First-principles data

With PET-OMAD-S (machine-learned potential), we obtain for Tl₃BrI₂ (space group P4/mmm) (remark: without LO-TO splitting) a top optical phonon of 93 cm-1.
With SCAN, we obtain for sodium hexafluoroscandate (space group Fm3̄m) a mean electron mass of 0.60 m_e.
Calculations on ordered Ba₀.₅Sr₀.₅Pd₂Sb₂ (space group C2/m) with PET-OMAD-S (machine-learned potential) yield a lowest optical phonon at the zone centre (negative if imaginary) of 38.09 cm⁻¹.
Calculations on Ga₅In₅CoLa₂ (space group I4̄m2) (ε_biax = +1% in the (100) plane) with DFT-r2SCAN yield a density of states within about 0.4 eV of the Fermi level of 0.305 states/eV per atom, an energy relative to the unstrained cell of 1.049 meV/atom and a mean in-plane stress, positive in tension of 0.785 GPa.
Calculations on ordered Rb₀.₇₅Li₀.₂₅Ge (space group Pnma) with PBE+D3(BJ) (remark: doubtful) yield a hole mass (harmonic mean over directions) of 0.625 m_e.
With DFT-PBEsol, we obtain for Mg₃SSe₂ (space group P3̄m1) a volume of 19 Å³/atom.
Calculations on B2 MnNi (space group Pm-3m) (on the lattice of MnZn) with DFT-PBEsol yield a net moment of 2.2 μB/atom.
Calculations on pyrochlore lead pyrotantalate (space group Fd3̄m) (external pressure of 6 GPa) with DFT-HSE06 yield a theoretical smallest direct gap of 2.557 eV.
Calculations on a sheet of VSnSe4 (+2% uniaxial strain along a shortest lattice vector) with DFT-PBEsol yield a work function of 5.5 eV.
With vdW-DF-cx, we obtain for NaCoO2 (space group P-3m1) (remark: doubtful: it includes the strain energy of another functional's geometry) an energy relative to the R-3m structure of 55.85 meV/atom.
With PET-OMat-S (machine-learned potential), we obtain for Mn₂La₂I (space group P6̄m2) an elastic constant C44 of 23.21 GPa, a Poisson's ratio (Hill average) of 0.253, a longitudinal speed of sound in a polycrystal of 3.349 km/s, a transverse speed of sound in a polycrystal of 1.927 km/s and an elastic Debye temperature of 212.1 K.
With PET-OMAD-S (machine-learned potential), we obtain for ordered Sc₀.₁₂₅Ga₀.₁₂₅Al₀.₇₅N (space group Pm) (remark: without LO-TO splitting) a top optical phonon of 797 cm-1.
Calculations on Mo5S4Se6 (space group P-3m1) with DFT-r2SCAN yield a density of states within about 0.4 eV of the Fermi level of 0.405 states/eV per atom.
With DFT-PBE, we obtain for NaLiTa2O6 (space group Amm2) a theoretical band gap of 2.6 eV.
Calculations on HFeSe₂ (space group Pnnm) (ε_biax = -2% in the (001) plane) with DFT-PBE (remark: doubtful) yield a density of states within about 0.2 eV of the Fermi level of 0.374 states/eV per atom and a spin polarisation near the Fermi level of 12.18 %.
With PBE+D3(BJ), we obtain for ordered SnSe₁.₅Te₀.₅ (space group P3̄m1) an energy of formation of -0.3 eV/atom.